Calculated properties

Formula, Space group, Case, Functional, Remark, Result
(001) rock-salt scandium nitride surface, -, 8.9 Å thick film, DFT (PBE), doubtful: it includes the strain energy of another functional's geometry, surface energy γ 1.14 J/m²
WCrS2Se2, "P3m1, no. 156", "neutral point defect W_Cr, relative to the pure elements, supercell of 24 atoms", PET-OMat-S+D3(BJ) (machine-learned potential), -, formation energy E_f -0.27 eV